According to HSE06, GaAlWO₆ (space group No. 113) has a calculated minimum vertical gap between the valence and conduction bands of 2.88 eV. According to PBEsol, the Y₃Si₅–Si junction with doping density N = 3 × 10²⁰ cm⁻³ has a penetration of E_F into the bands of the slab of 0.00 eV. According to r2SCAN, Si₄BAsO₁₂ (space group No. 1) has a formation energy from the elements of -2.58 eV atom⁻¹. At the band alignment in G0W0 (on r²SCAN's bands) level, a (100)-oriented surface of TiSnO₄ (space group No. 65) shows a G0W0 ionization potential of 8.40 eV and a G0W0 electron affinity of the most stable surface of 4.70 eV. According to PBE, YAgGe (space group P-62m) has a calculated bandgap of 0.00 eV. According to r²SCAN+rVV10, BaAgBi (space group No. 194) has a formation energy from the elements of -0.79 eV atom⁻¹. At the the study of doping limits (r²SCAN+rVV10, against HSE06's band edges) level, Ga2AlAsSe3 (space group Cm) shows an n-type Fermi-level limit below E_C of 0.16 eV and an E_pin(p-type) − E_VBM of 0.09 eV. At the r2SCAN level, the (331) surface of LiPd2Bi (space group Fm-3m) shows a work function of 3.79 eV. According to VASP (PBEsol with hybrid band edges), SnS containing 10^18.8 Tl atoms/cm³, grown at 350 °C and anion richness 1 (0 = anion-poor, 1 = anion-rich) has a log₁₀ of the free-hole density n_h in cm⁻³ of 18.87, a thermal ionisation energy of the acceptor of 0.00175 eV, a log₁₀ solid solubility (cm⁻³) of 20.09 and a supersaturation Δμ of -0.357 eV. According to VASP (PBEsol), Cu₂O containing 10^19.85 N atoms/cm³, grown at 835 °C and anion richness 1 (0 = anion-poor, 1 = anion-rich) has a thermal ionisation energy of the acceptor of 0.145 eV. According to r2SCAN, Na₂SrO₂ (space group No. 164) has a formation energy from the elements of -1.99 eV atom⁻¹. According to r²SCAN+rVV10, NbO₂Cl (niobium dioxide chloride) (space group No. 11) has a formation energy from the elements of -2.52 eV atom⁻¹. At the HSE06 level, Ra2DyNbO6 (space group Fm-3m) (remark: 4f levels left out) shows a calculated bandgap of 4.58 eV. According to r2SCAN, a (201)-oriented surface of Ni₂Ge (dinickel germanide) (space group No. 62) (no spin) has a surface energy per unit area of 1.60 J/m2. At the VASP (PBEsol with hybrid band edges) level, CuScO2 with 30% CuGaO2, doped with 10^20.5 cm⁻³ Mg, grown at 450 °C with anion share 1 and copper share 0.5 and 10^−0.5 bar of hydrogen, annealed at 450 °C (remark: hydrogen from H2 or its compound with the anion, whichever gives it the lower chemical potential) shows a thermal ionisation energy of the acceptor of 0.315 eV. At the QSGW level, SrHgO₂ (space group No. 166) shows a calculated bandgap of 5.89 eV. At the r²SCAN+rVV10 level, Pd4PbGeAs2 (space group Imm2) shows an atomic volume of 17.9 Å^3/atom. At the r²SCAN+rVV10 level, HfAs (space group P-6m2) shows a density ρ of 10.61 g/cm^3, an energy relative to the most stable decomposition products of 128 meV per atom, an E_coh per atom of 5.92 eV atom⁻¹ and a DOS at the Fermi level of 0.28 per eV per atom. According to r2SCAN, Ta₁₂Ge₁₆Si₈H (space group No. 1) (no spin) has a formation energy from the elements of -0.23 eV atom⁻¹. At the r²SCAN+rVV10 level, ZnGaAlSe₄ (space group No. 82) shows a density ρ of 4.78 g/cm^3, an energy relative to the most stable decomposition products of 2 meV per atom and an E_coh per atom of 3.62 eV atom⁻¹. At the VASP (RPBE) level, the (0001) facet of Os (25 °C, 1000 Pa) shows a minimum exchange energy with the second layer of 0.00 eV, an E_act for OH + H of 0.95 eV and a log10(cleaning time/s) of 10.8. At the r²SCAN+rVV10 level, ZrRhSb (space group F-43m) shows a calculated bandgap of 1.31 eV. According to r2SCAN, AlMoReO₈ (space group No. 11) has an atomic volume of 14.4 Å^3/atom. At the PBE level, a (100)-oriented surface of Ca₂IrIn (space group No. 225) shows a work function of 3.21 eV.